AuO6Sb3 (space group P2/m), 5 GPa by DFT-r2SCAN => hole effective mass m_h* harmonically averaged over directions 1.476 m_e
Ga4S7Sn (space group Pc), (001) in-plane biaxial strain of +2% by DFT-r2SCAN => hole effective mass m_h* harmonically averaged over directions 1.721 m_e, energy difference ΔE with respect to the unstrained lattice 4.287 meV/atom, mean in-plane stress σ_∥ (positive = tensile) 1.585 GPa